First-principles data

| Formula | Symmetry | System | Theory | Remark | Result |
|---|---|---|---|---|---|
| sinoite (disilicon dinitride oxide) | - | neutral Si monovacancy, calculated in a cell of 30 atoms | r²SCAN | - | cell spin magnetic moment 4 μ_B; max. atomic spin moment ms 0.642 μ_B |
| Cr1 S2 Se2 W1 | P3m1, no. 156 | S-site As (next to 3 Cr), (0001)-oriented, in-plane biaxial strain of -2%, 1 of 8 sites doped | PBE+D3(BJ) | doubtful | cell spin magnetic moment 0.112 μ_B; max. atomic spin moment ms 0.080 μ_B |
| Mg1 O10 Sn4 Zn1 | Amm2, no. 38 | O-site N (next to 3 Sn and 1 Zn), x_N = 10% | r²SCAN | - | cell spin magnetic moment 0.999 μ_B |
| ordered MoS0.5Te1.5 | P3m1, no. 156 | Te-site Sb (site 3 of 3), x_Sb = 8.33% | PW91 | doubtful: the moment doesn't fit the electron count, so bands are partly filled on this k-mesh | cell spin magnetic moment 0.510 μ_B; max. atomic spin moment ms 0.059 μ_B |
| sodium yttrium sulfide | R-3m, no. 166 | neutral Y monovacancy, calculated in a cell of 28 atoms | GGA-PBE | doubtful: the moment doesn't fit the electron count, so bands are partly filled on this k-mesh | cell spin magnetic moment 2.847 μ_B; max. atomic spin moment ms 0.204 μ_B |
| ordered Ge1.5Si1.5N4 | Pm, no. 6 | neutral Ge monovacancy (site 3 of 3), calculated in a cell of 28 atoms | GGA-PBE | - | cell spin magnetic moment 4 μ_B; max. atomic spin moment ms 0.685 μ_B |
| molybdenum(IV) sulfide | - | Mo-site In in a sheet, 1 out of 12 | GGA-PBEsol | doubtful: the moment doesn't fit the electron count, so bands are partly filled on this k-mesh | cell spin magnetic moment 1.477 μ_B; max. atomic spin moment ms 0.145 μ_B |
| fluorite calcium fluoride | - | F-site S, 1 out of 16 | optB88-vdW | - | cell spin magnetic moment 1 μ_B; max. atomic spin moment ms 0.739 μ_B |